Simulation summary

* CaIn2O4 (Fd-3m), N on O's site: r2SCAN with HSE06 band edges emission FWHM at 300 K for hole capture in charge state -1 0.54 eV